At the r2SCAN-L level, Ga3Y (Pm-3m) shows a DOS within ~0.4 eV of E_F of 0.394 states/eV per atom. At the r2SCAN meta-GGA level, Zr4ZnCdC (P-1) shows a DOS within ~0.4 eV of E_F of 0.687 states/eV per atom. According to DFT-LDA, Sn3Cd4Se2Te5 (R3m) has a DOS within ~0.4 eV of E_F of 0.195 states/eV per atom. According to DFT (PBEsol), IrRu2Ti3 (I4/mmm) (-1.2% (001) biaxial strain) has a DOS within ~0.4 eV of E_F of 0.809 states/eV per atom, an E(ε) − E(0) of 4.772 meV/atom and an average in-plane stress (tensile positive) of -4.330 GPa. According to DFT (PBEsol), Si2CGe (Cm) (-0.75% (001) biaxial strain) has a DOS within ~0.4 eV of E_F of 0.163 states/eV per atom, an E(ε) − E(0) of 1.210 meV/atom and an average in-plane stress (tensile positive) of -1.572 GPa. At the WC level, Ni10Mg2As3P (C2) (+3% (010) biaxial strain) shows a DOS within ~0.4 eV of E_F of 0.665 states/eV per atom. According to HSE06+D3(BJ), V3TiTe8 (R-3m) (UUD spin structure) has a DOS within ~0.4 eV of E_F of 0.355 states/eV per atom, a spin polarisation near the Fermi level of 2.05 %, a max. atomic spin moment m_s of 1.813 μB and an energy with respect to the calculation started from parallel spins of 36.29 meV per V atom. According to DFT (PBEsol), W5Ge3 (I4/mcm) ([100]–[001] shear strain: +1.5%) has a DOS within ~0.4 eV of E_F of 0.618 states/eV per atom, an E(ε) − E(0) of 0.832 meV/atom and a shear stress τ of 1.196 GPa.